Calculated properties

According to PBEsol on r²SCAN geometries, Ta diffusing by the vacancy mechanism in AlRh (space group No. 221) (on Al's site, paired with a vacancy of Al) (remark: not checked against measurements; activation energies built on it missed their lab check) has a 3D migration barrier of 3.38 eV and a peak energy of the highest impurity–vacancy exchange step, measured from the most strongly bound impurity–vacancy pair of 3.38 eV.
At the DFT (PBEsol) level, the band of the Al-N stretch of NH2 bonded to Al and Hf (one mode per cell) at the reacting site before the step N-H* + N-Hf(NH2)3* → (N)2Hf(NH2)2* + NH3 (earlier: HfCl4 binds at N-H and loses Cl as HCl, then NH3 replaces the grafted group's Cl with NH2, releasing HCl (three times)) on AlN(101̄0) fully covered with Al–NH₂ and N–H groups (one adsorbate per top-layer Al or N) (0.9 nm² cell) (remark: not checked against measurements; another conformer than in r2SCAN+rVV10) shows an IR intensity per cell with the field normal to the surface of 1.3 km/mol.
According to RPBE, an ordered alloy formed by replacing 1 out of every 8 Ge atoms with Sn in Ge (space group No. 227) (neutral Ge7Sn cell of symmetry P-43m, in shear on (111) along [11-2], other stresses relaxed) has a Cauchy shear stress at 21% shear strain of 4.15 GPa, a Cauchy shear stress at 24.5% shear strain of 4.16 GPa, a Cauchy shear stress at 28% shear strain of 4.14 GPa and a Cauchy shear stress at 31.5% shear strain of 4.06 GPa.
At the r²SCAN on rescaled PBEsol geometries level, cleavage through a sheet of Pt on Co sites in the (0001) plane of Co (space group P63/mmc) (4.78 Pt per nm² or 1 per 4 primitive cells of the plane, neutral cell, cut between atomic planes 1.98 Å apart) (remark: not checked against measurements) shows a relaxed work of separation W_sep (both surfaces combined) of 3.94 J/m².
According to r²SCAN+rVV10, the ligand transfer F* + SnCl4 → Cl* + SnFCl3, which hands Cl to a top Ga atom (originally bonded to 3 F and 2 O) on fluorinated β-Ga₂O₃(010) with 11.6 F/nm² (1.37 nm² cell) (remark: this method missed its lab check on barriers; a higher saddle may lie on the way; a lower path may exist; a more strongly bound state lies off this path; the barrier may be largely the molecule's release from another site; the surface is metastable, as it has a lower form) has an overall activation barrier including product desorption (maximum energy increase from any state to a subsequent one) of 1.53 eV.
According to r²SCAN+rVV10, rock-salt CaO with 4 Mg for Ca in 16 formula units (one quasi-random cell, stress-free, space group Cm) (remark: not checked against measurements) has a Mg-site ECoN of 5.7, a max. Mg displacement from ideal site of 0.19 Å and a max. O displacement from ideal site of 0.16 Å.
At the LAK with a full core hole on r²SCAN geometries level, an O atom (of a hydroxyl; neighbours Zn at 2.01 Å (which has 4 O), In at 2.10 Å (5 O), In at 2.54 Å (6 O); H at 0.997 Å; 1.0 Å from the defect) at interstitial H (charge +1; as a hydroxyl; nearest metals Zn at 2.3 Å, Zn at 2.5 Å, In at 2.8 Å, In at 2.8 Å and In at 3.0 Å) in amorphous indium zinc oxide with an atomic In:Zn ratio of 1:3 (1 eV broadening, energy scale calibrated to ZnO's measured peak) (remark: such values missed their lab check; a learned potential made the glass; includes a lasting rearrangement of the glass) shows an O K-edge absorption onset at a cross section of 0.25 Mb of 533.27 eV, a center of mass of the O K-edge XAS spectrum between 528 and 548 eV of 539.49 eV, an E_peak (O K-edge XAS, peak 1 of 2) of 537.7 eV and an O K-edge XAS peak position (peak 2 of 2) of 541.9 eV.
According to r2SCAN meta-GGA, C on the Si site next to C on the Si site in 4H-SiC (4H polytype, charge +1, C1 symmetry, local vibrational mode: the highest of 5) (remark: may lie within the host's longitudinal optical band) has a change in harmonic wavenumber when both of the defect's carbon-12 atoms are replaced by carbon-13 of -20.3 cm⁻¹.
At the transition-state theory with Eckart tunneling on PW6B95-D3(BJ)//ωB97X-D3(BJ) level, Al(CH₃)₂Cl + CH₃SH → Al(CH₃S)(CH₃)Cl + CH₄ (gas-phase protonolysis) (remark: the same calculation in ωB97M-V missed its lab check on rates) shows a log10 rate constant (cm3 molecule-1 s-1, 100 °C, high-P limit) of -16.9, a log10 rate constant (cm3 molecule-1 s-1, 200 °C, high-P limit) of -16.4, a log10 rate constant (cm3 molecule-1 s-1, 300 °C, high-P limit) of -16.1 and a log10 rate constant (cm3 molecule-1 s-1, 400 °C, high-P limit) of -15.8.
According to DD-PBE0 on HSE06 geometries, Sr incorporated on the Hf sublattice next to the H interstitial in monoclinic HfO₂ (charge 0, spin 1/2, about C1 symmetry, nucleus: Sr with 7 O at 2.30 to 2.49 Å and 1 H at 2.75 Å, part of the defect, 2.36 Å from the atom with the most spin) (remark: this charge is never the stable one) has a spin density integrated over the atom's Voronoi cell of 0.018 electrons.
At the r2SCAN meta-GGA level, Cr incorporated on the Ni sublattice in NiSi (space group No. 62) (remark: not checked against measurements) shows a solution energy of Cr relative to bulk Cr and bulk Ni of 1.31 eV.
According to rev-vdW-DF2, RuCl₂(CO)₃ adsorbed on Ru(0001) already carrying 15.7 Zn adatoms per square nanometre (1.59 nm² cell) (remark: this method missed its lab check on clean surfaces; it may split as it lands) has an E_ads (negative if bound) of -2.20 eV.
According to ωB97X-D3(BJ), the transition state of the gas-phase protolysis Ti(CH3)(NH2)Cp2 + NH3 → Ti(NH2)2Cp2 + CH4 (singlet path) has a bond-breaking Ti···C distance of 3.03 Å, a Ti–C Mayer BO (bond being broken) of 0.45, a bond-breaking H···N distance of 1.09 Å, a H–N Mayer BO (bond being broken) of 0.70, a d(Ti–N) of the forming bond of 2.21 Å and a Ti–N Mayer bond order (forming bond) of 0.59.
At the HSE06-D3//r²SCAN+rVV10 level, Hf(NMe2)4 adsorbed on bare tetragonal SrTiO3(001), SrO-ended (coverage 0.83 per nm², intact) (remark: not checked against measurements; the real surface's reconstruction is left out) shows an adsorption energy E_ads (negative = exothermic) of -3.45 eV.
At the DFT (PBEsol) level, polar orthorhombic (space group No. 29) HfO₂ with Sr on 3.12% of cation sites, compensating V_O on 1.56% and uncompensated V_O on 1.56% of O sites (stress-free, one quasi-random Hf31SrO62 cell, single domain, axis 1 the long one and 3 along the polarization as counted from fluorite) (remark: not checked against measurements) shows a C44 of 86 GPa, a C55 of 83 GPa and a C66 of 117 GPa.
At the r2SCAN meta-GGA level, K diffusing by the vacancy mechanism in AlMo₃ (space group No. 223) (on Mo's site, paired with a vacancy of Mo) shows a Bader charge on K in the most stable configuration of 0.55 e, a K magnetic moment in the lowest-energy configuration of 0 μ_B, a relaxation volume in the lowest-energy state of 6.7 Å3, a shortest K-Al distance in the lowest-energy state of 2.71 Å and a shortest K-Mo distance in the lowest-energy state of 2.95 Å.